Calculated properties

Within HSE03, Mn substituting for Cr in Nb6MoCr in I4/mmm (1 in 4) is found to have a DOS near E_F (about ±0.4 eV) of 0.910 states/eV per atom.
The point defect Ga_Sn in PdAu2Sn3 in R-3c, rhombohedral (doped with 8.33% gallium) was studied in DFT-PBEsol, where its DOS near E_F (about ±0.4 eV) equals 0.371 states/eV per atom.
Within hybrid DFT (HSE06), the neutral point defect V_Zn (site 2 of 3) in ScAu4Zn3 in P4/mmm, tetragonal (32-atom host supercell) is found to have a DOS near E_F (about ±0.4 eV) of 0.279 states/eV per atom.
A neutral Pd vacancy (site 2 of 4) in Pd5Bi2 in P-1 (28-atom cell) was studied in hybrid DFT (HSE06), where its DOS near E_F (about ±0.4 eV) equals 0.370 states/eV per atom.
The neutral point defect Ga_Zn (site 3 of 3) in Sr2Zn4Ga3Ge in C222, orthorhombic (30-atom host supercell) was studied in DFT-PBEsol, where its DOS near E_F (about ±0.4 eV) equals 0.333 states/eV per atom.
Ag substituting for Pt (next to 6 Pt and 6 Rh) in Rh3Pt5 in I4/mmm (1 in 20) was studied in SOGGA11, where its DOS near E_F (about ±0.4 eV) equals 1.562 states/eV per atom.
In3Ga in Pm-3m, cubic was studied in DFT (r2SCAN), where its DOS near E_F (about ±0.4 eV) equals 0.443 states/eV per atom.
Within DFT-PBEsol, a neutral V-on-Mg antisite (site 3 of 3) in Mg6VFeO8 in P4/mmm (32-atom cell) is found to have a DOS near E_F (about ±0.4 eV) of 0.298 states/eV per atom, a spin polarisation of the electronic states near the Fermi level of -0.04 %, a total spin moment per cell of 14.73 μ_B and a largest on-site spin moment of 3.113 μ_B.
The neutral point defect V_N (next to 4 Ta) in Ta3NbC2N2 in P3m1, trigonal (32-atom host supercell) was studied in DFT-PBEsol, where its DOS near E_F (about ±0.4 eV) equals 0.504 states/eV per atom.
The point defect Pd_Ir in HfIrCu4 in F-43m, cubic (1/4 substitution) was studied in hybrid DFT (HSE06), where its DOS near E_F (about ±0.4 eV) equals 0.454 states/eV per atom.
Within AM05, Au substituting for Cu (site 4 of 4) in Mo3Cu4Al4 in Cm (1 in 12) is found to have a DOS near E_F (about ±0.4 eV) of 0.536 states/eV per atom.
Sr5Sn2 in C2/c, monoclinic was studied in DFT-PBEsol, where its DOS near E_F (about ±0.4 eV) equals 0.631 states/eV per atom.
The point defect Sb_Al (site 2 of 2) in D022 vanadium trialuminide in I4/mmm, tetragonal (1/27 substitution) was studied in HISS (remark: doubtful: the average over energy may be far from the value at the Fermi level itself, and can even change the other way), where its DOS near E_F (about ±0.4 eV) equals 0.157 states/eV per atom.
Sc5SiS4 in I4/m was studied in DFT (r2SCAN), where its DOS near E_F (about ±0.4 eV) equals 0.415 states/eV per atom, its G_Hill equals 63.50 GPa, its Hill-averaged Young's modulus equals 156.6 GPa, its stiffness matrix element C11 equals 204.4 GPa, its stiffness matrix element C12 equals 51.15 GPa and its stiffness matrix element C13 equals 34.02 GPa.
Within DFT-PBEsol, N substituting for O (2-fold site) in WInO4 in P21/c (1 in 16) is found to have a DOS near E_F (about ±0.4 eV) of 0.341 states/eV per atom.
Within hybrid DFT (HSE06), W2O3 in R-3c is found to have a DOS near E_F (about ±0.4 eV) of 0.070 states/eV per atom.